First-principles data

We ran PET-OMat-S (machine-learned potential) on FeCo2Ni [Pmmm, no. 47] and found that its K0 is 174 GPa.
We ran PET-OMat-S (machine-learned potential) on Fe3CoS2Se2 [Pm, no. 6] and found that its K0 is 120 GPa.